First-principles data

SnSi3 (Imm2), +1.6% uniaxial strain along [001], other dimensions held | DFT-HSE06 | mean distance to the nearest neighbour: 2.428 Å | shortest distance from Si to its first shell of neighbours: 2.378 Å | longest distance from Si to its first shell of neighbours: 2.582 Å
NbSbP2O10 (P4mm), -0.8% biaxial strain in the (001) plane | DFT-r2SCAN | lattice constant a: 6.390 Å | lattice constant c: 3.951 Å | density: 4.495 g/cm³ | mean distance to the nearest neighbour: 1.623 Å | shortest distance from Nb to its first shell of neighbours: 1.773 Å | longest distance from Nb to its first shell of neighbours: 2.178 Å
Al2S3 (#9) | DFT-PBEsol | volume: 21.3 Å³/atom
Ag3In2GaTe6 (#5) | DFT-HSE06 | volume: 33.0 Å³/atom
CsNaLiTaS4 (I-4), at 4 GPa | AM05 | theoretical band gap: 2.51 eV
SrLa2SnO6 (#146) | DFT-HSE06 | lattice constant a: 5.985 Å | lattice constant c: 15.22 Å | density: 6.123 g/cm³ | mean distance to the nearest neighbour: 2.178 Å
In3GaAsPSb2 (#8) | DFT-PBEsol | longitudinal speed of sound in a polycrystal: 3.999 km/s | transverse speed of sound in a polycrystal: 2.181 km/s | elastic Debye temperature: 235.7 K
VNi2 (#63) | AM05 | density of states within about 0.4 eV of the Fermi level: 0.982 states/eV per atom | spin polarisation near the Fermi level: -1.17 % | largest spin moment on one atom: 0.347 μB
TiTaC (#11) | DFT-r2SCAN | theoretical band gap: 0.00 eV
CaIn2O4 (Cmcm), +0.5% biaxial strain in the (100) plane | r2SCAN+D4 | volume: 12.6 Å³/atom
Sn2Si3C4Ge (I-4m2) | DFT-PBEsol | density of states within about 0.2 eV of the Fermi level: 0.151 states/eV per atom
In2Y6Ga3Si (#107) | SevenNet-l3i5 (machine-learned potential) | volume: 23.7 Å³/atom
MgSb4O8 (#2), cell parameters taken from MgBi4O8 | DFT-PBEsol | lowest optical phonon at the zone centre (negative if imaginary): -145.5 cm⁻¹
Ca2ScWO6 (#12) | r2SCAN+D3(BJ)-ATM | volume: 12.1 Å³/atom
BaCdSn2Te4 (#10) | DFT-PBEsol | lowest optical phonon at the zone centre (negative if imaginary): -30.19 cm⁻¹
Pd2CuSn (#139), biaxial ε_∥ = -3%, (010) plane | DFT-r2SCAN | density of states within about 0.2 eV of the Fermi level: 0.333 states/eV per atom | mean Fermi velocity: 9.357 10⁵ m/s | mean in-plane stress, positive in tension: -3.384 GPa
KCsS (#194) | DFT-HSE06 | volume: 35.3 Å³/atom
Cs2CaMgAs2 (#115) | DFT-PBEsol | long-wavelength refractive index (mean over directions): 2.622
Co2Al2Si (#164), uniaxial strain ε = +2% along [0001] | DFT-r2SCAN | density of states within about 0.2 eV of the Fermi level: 0.589 states/eV per atom | energy relative to the unstrained cell: 4.170 meV/atom | uniaxial stress, positive in tension: 5.229 GPa
Sr4N2HCl (#166) | DFT-HSE06 | energy of formation: -1.04 eV/atom
W2Nb (Cmcm), +2.4% biaxial strain in the (100) plane | DFT-PBEsol (remark: without LO-TO splitting) | top optical phonon: 241 cm-1
Lu3C (#71) | DFT-HSE06 | volume: 23.4 Å³/atom
TiSnO4 (#65), cell parameters taken from HfSnO4 | DFT-HSE06 | theoretical band gap: 2.97 eV
HfZrS4 (#10) | evGW0@PBEsol | theoretical band gap: 1.88 eV
Sr2YAgSe4 (#10), under 8 GPa | DFT-r2SCAN | static permittivity: 12.7
MgZnO2 (#65), under 4.5 GPa | DFT-PBEsol (remark: doubtful: the pseudopotential, basis or grid may have caused an error) | lowest optical phonon at the zone centre (negative if imaginary): 53.82 cm⁻¹
WRh3 (Pm-3m) | DFT (LDA) | lowest optical phonon at the zone centre (negative if imaginary): 105.9 cm⁻¹
YTlPbI6 (#149) | BLYP (remark: without LO-TO splitting) | top optical phonon: 143 cm-1
Ca4SnPbTe6 (C2/m) | PET-OMAD-S (machine-learned potential) | transverse speed of sound in a polycrystal: 2.073 km/s | elastic Debye temperature: 216.3 K
SrPt2ZnGa (#119) | DFT-HSE06 | theoretical band gap: 0.00 eV
SnGeSiO6 (#149), biaxial ε_∥ = -4.5%, (0001) plane | r2SCAN+D3(BJ)-ATM (remark: without LO-TO splitting) | top optical phonon: 852 cm-1
Pb3MgS2Se2 (#166) | HISS+SOC | theoretical band gap: 0.38 eV